First-principles data

Within hybrid DFT (HSE06), a neutral Cl vacancy in K4CdCl6 (space group R-3c) (44-atom cell) is found to have a computed largest spacing between adjacent energy levels near the Fermi level of 3.264 eV, a computed HOMO-LUMO gap of 1.358 eV, a total magnetization of the cell of 1 μ_B and a highest spin moment of any atom of 0.280 μ_B.
Within MACE-MPA-0 (machine-learned potential), an arsenic substitutional on germanium (As_Ge) in CrCoGe (space group P6_3/mmc, no. 194) (1 out of 12) is found to have a substitutional energy of 0.1 eV.
Within DFT (PBEsol), the (100) surface plane of WTi3C4 (space group I4/mmm, no. 139) (4.3 Å slab) is found to have a surface energy σ of 1.9 J m⁻².
A germanium substitutional on phosphorus (Ge_P) (next to 3 Al and 1 Ga) in Ga5Al3N6P2 (space group Cm, no. 8) (1 out of 4) was studied in HISS, where its electronic DOS in a window of about ±0.4 eV centered on the Fermi energy equals 0.017 states/eV per atom.
MnCoFe2Pt4Pd2Ni2 (space group Pm) was studied in DFT (r2SCAN), where its magnetization M equals 1.3 μ_B/atom.
Lu6AsS4 (space group Cmcm, no. 63) was studied in SOGGA, where its computed bandgap energy equals 0.0 eV.
Within PET-OMAD-S (machine-learned potential), the (010) surface plane of In2GaAl2As5 (space group Imm2, no. 44) (8.3 Å slab) is found to have a surface energy σ of 0.6 J m⁻².
The (100) surface plane of RbNa4I5 (space group C2/m, no. 12) (13.4 Å slab) was studied in HISS+SOC (remark: doubtful: it includes the strain energy of another functional's geometry), where its surface energy σ equals 0.2 J m⁻².
Within HSE06+D3(BJ), Cu2Sb2Se5 (space group C2/m) (remark: doubtful: it includes the strain energy of another functional's geometry) is found to have an E_f of -0.1 eV atom⁻¹.
A neutral zirconium-site vacancy (V_Zr) in ordered ReO3-type FeZrF6 (cell size N_atoms = 32) was studied in DFT (r2SCAN) (remark: doubtful: the smearing may have much effect on the result), where its total magnetization of the cell equals 19.44 μ_B and its highest spin moment of any atom equals 4.089 μ_B.
Within PET-OMat-S (machine-learned potential), In4Ga4Al4P11N (space group Fmm2) is found to have a B0 of 75 GPa.
Within DFT (r2SCAN), Zn substituting for Si in Ba3SiO5 (space group I4/mcm) (1 in 4) is found to have a substitutional energy of 8.9 eV.
A molybdenum substitutional on arsenic (Mo_As) in NaH4AsO5 (space group P2_1/m, no. 11) (1 out of 4) was studied in DFT (PBEsol), where its computed HOMO-LUMO gap equals 0.915 eV.
Within DFT-LDA, the (100) surface of AlBP2 (space group Pmn21) (15.5 Å film) is found to have an EA of 4.2 eV.
Pb substituting for Sb in BaLaPd2Sb2 (space group P-3m1) (1 in 8) was studied in DFT (r2SCAN), where its lattice parameter a equals 4.647 angstrom, its c equals 8.962 angstrom, its ⟨dNN⟩ (dopant site, 3-fold coordination) equals 2.741 angstrom and its ΔV/V (per-atom volumes) equals 0.084 %.
Within DFT (PBEsol), the (100) surface plane of GdScGe (space group I4/mmm, no. 139) (6.3 Å slab) is found to have an average distance from each atom to its closest neighbor of 2.883 angstrom, a separation of the film's two opposite outermost atomic planes of 4.902 angstrom and a minimum nearest-neighbour distance of 2.761 angstrom.
Within r²SCAN+rVV10, a bismuth substitutional on cobalt (Bi_Co) in HfCoSi (space group Pnma, no. 62) (1 out of 8) is found to have a substitutional energy of 4.3 eV.
The (110) surface plane of MnFeGa (space group I4mm, no. 107) (9.2 Å slab) was studied in DFT (PBEsol) (remark: doubtful: the cells may be in different spin or electronic states, so their differences needn't come from the stated change), where its highest spin moment of any atom equals 2.534 μ_B.
Ba2Sr2Au2O (space group I4/mmm, no. 139) was studied in TM (remark: doubtful: it includes the strain energy of another functional's geometry), where its enthalpy of mixing ΔH_mix from the I4/mmm end members Ba4Au2O and Sr4Au2O equals 69.53 meV atom⁻¹.
Within DFT-LDA, TaIr2 (space group P-1, no. 2) is found to have an electronic DOS in a window of about ±0.4 eV centered on the Fermi energy of 0.628 states/eV per atom.
The (101) surface plane of RhPt5Pd4 (space group P4/mmm, no. 123) (10.9 Å slab) was studied in N12, where its E_vac − EF equals 4.7 eV.
palladium sulfide (PdS) (space group P6_3/mmc, no. 194) was studied in PBEsol+DMFT, where its largest persistent d-electron local moment in the paramagnet equals 0.073 μ_B, its maximum short-time (τ = 0) d-shell moment equals 0.931 μ_B and its quasiparticle mass renormalization equals 1.123.
A neutral oxygen-site vacancy (V_O) (site 2 of 3) in MgY2ZrO6 (space group P2_1/c, no. 14) (cell size N_atoms = 40) was studied in DFT (PBEsol), where its computed largest spacing between adjacent energy levels near the Fermi level equals 2.918 eV and its computed HOMO-LUMO gap equals 1.330 eV.
A gallium substitutional on aluminum (Ga_Al) in Zr3AlC2 MAX phase (1 out of 6) was studied in DFT (PBEsol), where its electronic DOS in a window of about ±0.4 eV centered on the Fermi energy equals 0.324 states/eV per atom.
Within GAM, the (100) surface plane of Ge5Si (space group P2_1, no. 4) (11.8 Å layer with hydrogen surface passivation) (remark: doubtful: it includes the strain energy of another functional's geometry) is found to have a surface energy γ relative to the bulk crystal and gas-phase H2 of 0.186 J m⁻².
A neutral cobalt-site vacancy (V_Co) (next to 8 Co and 4 Pd) in Co5Pd3 (space group I4/mmm, no. 139) (Pd-rich environment, 32 atoms per supercell) was studied in PET-OMat-S (machine-learned potential), where its E_f equals 1.6 eV.
Within rMS-RPBEl, the (10-11) surface of Ta12Cr (space group R-3m) (13.8 Å film) is found to have an electronic DOS in a window of about ±0.2 eV centered on the Fermi energy of 1.015 states/eV per atom.
The (110) surface of SnAu (space group Pm-3m) (7.4 Å film) was studied in PBEsol+SOC, where its electronic DOS in a window of about ±0.2 eV centered on the Fermi energy equals 0.474 states/eV per atom.
Sc3Pt2Sn3 (space group P-62m) was studied in DFT (r2SCAN), where its lattice parameter a equals 7.442 angstrom, its c equals 3.404 angstrom, its ρ equals 8.963 g/cc, its average distance from each atom to its closest neighbor equals 2.841 angstrom and its minimum nearest-neighbour distance equals 2.835 angstrom.
Within DFT-LDA, Sn4S2OSe3Te2 (space group Pm) (remark: doubtful: it includes the strain energy of another functional's geometry) is found to have an E_f of -0.4 eV atom⁻¹.
Within DFT (r2SCAN), Ba substituting for Ca in CaNiAsN (space group P4/nmm) (1 in 8) is found to have a lattice parameter a of 3.740 angstrom, a c of 8.690 angstrom, a ⟨dNN⟩ (dopant site, 5-fold coordination) of 2.745 angstrom and a ΔV/V (per-atom volumes) of 2.965 %.
Within BEEF-vdW, a phosphorus substitutional on silicon (P_Si) (site 1 of 5) in Ti3Si5C8 (space group P3m1, no. 156) (x_P = 5%) is found to have a highest spin moment of any atom of 0.074 μ_B.